Computed values

Compound & Space group & Theory & Result \\
\hline
CeIrSi3 & I4mm & r2SCAN & first-neighbor distance r(Ir–Si) 2.36 angstrom; first-neighbor distance r(Ce–Si) 3.11 angstrom \\
Y2HfZn6 & P6/mmm & r2SCAN & dNN(Zn–Zn) 2.47 angstrom; first-neighbor distance r(Hf–Zn) 2.99 angstrom; first-neighbor distance r(Y–Zn) 3.06 angstrom \\
CuFe3(PO4)4 & Pm & r2SCAN+U & first-neighbor distance r(P–O) 1.50 angstrom; first-neighbor distance r(Cu–O) 1.81 angstrom; first-neighbor distance r(Fe–O) 1.90 angstrom \\
W2Rh & I4/mmm & r2SCAN & dNN(Rh–Rh) 2.72 angstrom; dNN(W–W) 2.72 angstrom \\